Task: estimate the r²SCAN+rVV10 result for P21/c HfO₂ with 6.25% of the cations replaced by Y and 6.25% by Ta (clamped to the polar phase's (001) plane at 0% biaxial strain, in its own lowest orientation, one quasi-random Hf28Y2Ta2O64 cell).
Answer: ⟨Z*⟩ of Y 3.96 e, ⟨Z*⟩ of Hf 5.15 e, ⟨Z*⟩ of Ta 6.19 e and ⟨Z*⟩ of O -2.57 e

Q: What does scalar-relativistic r²SCAN give for a neutral Cl atom interacting with a neutral I atom in vacuum (lowest electronic state found, spin-unrestricted)?
A: The number of spin-up minus spin-down electrons with the atoms 2.2 Å apart is 0.00.

Q: What does HSE06 give for F on O's site in amorphous In-Ga-Zn oxide (In:Ga:Zn = 1:4:1) (at an O site originally bonded to Ga at 1.90 Å, Ga at 1.90 Å, Ga at 1.92 Å) (remark: a learned potential made the glass; not checked against measurements; one site in one model; may include the glass's own relaxation; includes a lasting rearrangement of the glass)?
A: The (1-/1+) defect level below the bottom of the conduction band is -0.15 eV.

Q: What does r²SCAN+rVV10 give for MoCl₅/β-Si₃N₄(0001) with 6.0 NH₂ and 6.0 NH per nm² (coverage 0.67 per nm², intact) (remark: the gap nearly closes, so it's sensitive to the cell and method)?
A: The surface distortion energy is 0.41 eV, the adsorbate deformation energy is 0.63 eV, the E_int between the deformed adsorbate and surface is -2.54 eV, the E_ads,nl (nonlocal dispersion part of the adsorption energy) is -0.48 eV, the change in zero-point energy upon adsorption is 0.02 eV and the maximum adsorbate vibrational wavenumber (harmonic approximation) is 383 cm^-1.